First-principles data

## Sr8BiSb5 (space group I-4), neutral Bi-on-Sb antisite (site 1 of 2), 28-atom cell, from the pure elements
DFT-r2SCAN results
formation energy: 0.3 eV

## CdHg4ZnS6 (space group Cm), neutral Cu interstitial, 36-atom cell, from the pure elements
TM results
remark: doubtful: it includes the strain energy of another functional's geometry
formation energy: 1.4 eV

## Zn$_{6}$CdTe$_{7}$ (space group R3m, #160), neutral zinc-site vacancy (site 5 of 6), 42-atom cell, from the pure elements
DFT-r2SCAN results
remark: doubtful
formation energy: 2.6 eV

## alpha-NbO$_{2}$ (space group I4$_{1}$/a, #88), neutral oxygen-site vacancy (site 4 of 4), 48-atom cell, O-rich
DFT-r2SCAN results
formation energy: 6.1 eV

## PtRh$_{2}$MgB (space group P4/mmm, #123), neutral rhodium-on-magnesium antisite defect, 30-atom cell, from the pure elements
DFT-PBEsol results
formation energy: 3.3 eV

## Mn3Se4Te2 (space group P3m1), neutral Te-on-Se antisite (site 1 of 4), 36-atom cell, from the pure elements
rVV10 results
formation energy: 0.4 eV

## IrRhSrGe$_{2}$ (space group I$\bar{4}$m2, #119), neutral germanium-site vacancy, 25-atom cell, from the pure elements
mBEEF results
remark: doubtful: it includes the strain energy of another functional's geometry
formation energy: 3.2 eV

## Zr10Ga3Sb3 (space group P-62m), neutral Ga vacancy, 32-atom cell, from the pure elements
MACE-MPA-0 (machine-learned potential) results
formation energy: 3.0 eV

## AgPd$_{2}$Zr (space group P4/mmm, #123), neutral zirconium-on-palladium antisite defect, 32-atom cell, from the pure elements
DFT-r2SCAN results
formation energy: 2.2 eV

## Cu$_{4}$Au (space group Immm, #71), neutral copper-site vacancy (next to 4 Au and 8 Cu), 35-atom cell, Cu-rich
DFT-HSE06 results
remark: doubtful: it includes the strain energy of another functional's geometry
formation energy: 0.7 eV

## GaCo$_{2}$Y$_{2}$ (space group P4/mbm, #127), neutral gallium-site vacancy, 30-atom cell, from the pure elements
DFT-HSE06 results
remark: doubtful: it includes the strain energy of another functional's geometry
formation energy: 2.1 eV

## HfLaNO$_{2}$ (space group I2$_{1}$2$_{1}$2$_{1}$, #24), neutral nitrogen-site vacancy, 30-atom cell, from the pure elements
DFT-r2SCAN results
remark: doubtful
formation energy: 4.7 eV

## Nb3Mo3Al2C4 (space group P3m1), neutral C vacancy (site 4 of 4), 48-atom cell, from the pure elements
DFT-HSE06 results
remark: doubtful: it includes the strain energy of another functional's geometry
formation energy: -0.1 eV

## Mo2V2S3Te5 (space group P3m1), neutral Te vacancy (site 5 of 5), 36-atom cell, from the pure elements
DFT-HSE06 results
remark: doubtful: it includes the strain energy of another functional's geometry
formation energy: -0.4 eV

## CuAgRb$_{2}$Br$_{4}$Cl$_{2}$ (space group I4/mmm, #139), neutral copper-on-silver antisite defect, 40-atom cell, from the pure elements
PET-OMat-S (machine-learned potential) results
formation energy: -0.2 eV

## Pd$_{4}$RuTi$_{3}$ (space group P4/mmm, #123), neutral titanium-on-ruthenium antisite defect, 32-atom cell, from the pure elements
DFT-HSE06 results
remark: doubtful: it includes the strain energy of another functional's geometry
formation energy: 1.9 eV